Simulation summary

DFT-r2SCAN predicts that SrSi (Cmcm) has a L* (CIELAB colour) of 67, a CIE 1976 a* coordinate of 0.00, a b* of -5 and a C*<sub>ab</sub> of 5.